According to r2SCAN meta-GGA, Sn₂Pd₁₃ (space group P1̄, triclinic) has a lattice constant a of 4.819 Å, a lattice constant b of 6.267 Å and a lattice constant c of 8.370 Å. At the r2SCAN meta-GGA level, the neutral Vac(Si) defect (10-fold site) in NiRuMo₂Si₂ (space group R3m, rhombohedral) (24 atoms per supercell) shows a density of states within about 0.4 eV of the Fermi level of 0.651 states/eV per atom, a spin polarisation near the Fermi level of 32.86 %, a net spin moment of the cell of 3.579 μB and a largest spin moment on one atom of 0.679 μB. According to SevenNet-l3i5 (machine-learned potential), the Ag(Pd) defect (site 1 of 2) in D022 Pd₃Nb (space group I4/mmm, tetragonal) (site fraction 1/27) has a substitution energy of 0.95 eV. According to HSE06 hybrid DFT, Eu₂O₂S (101̄1) (space group P3̄m1, trigonal) (thickness t = 11.9 Å) has a largest spin moment on one atom of 6.005 μB. At the vdW-DF-C09 level, the (10-11) surface of Ti7Co6 (space group R-3m) (4.2 Å film) (remark: doubtful: it includes the strain energy of another functional's geometry) shows a surface energy of 3.19 J/m². At the HSE06 hybrid DFT level, In₂F₃ (110) (space group C2/m, monoclinic) (thickness t = 8.2 Å) shows a computed band gap of 2.52 eV. According to MS2, MgCdZnS3 (space group Imm2) has a hole mass (harmonic mean over directions) of 0.537 m_e. At the HSE06 hybrid DFT level, ordered LaSe₀.₈S₀.₂ (110) (space group I4/mmm, tetragonal) (thickness t = 6.0 Å) (remark: doubtful: it includes the strain energy of another functional's geometry) shows a surface energy of 0.47 J/m². According to r2SCAN meta-GGA, the neutral Vac(Mg) defect (site 3 of 3) in InMg₅ (space group Cmmm, orthorhombic) (36 atoms per supercell) has a density of states within about 0.4 eV of the Fermi level of 0.417 states/eV per atom. At the DFT (PBEsol) level, Cu2AlGaO4 (space group Imm2) (remark: doubtful: two programs disagree under PBEsol) shows a hole mass (harmonic mean over directions) of 2.208 m_e. At the HISS level, AlAg₂ (space group Cm, monoclinic) shows a density of states within about 0.2 eV of the Fermi level of 0.235 states/eV per atom. At the r²SCAN+D4 level, GaAg₂S₃ (space group Cc, monoclinic) shows a volume of 21.6 Å³ per atom.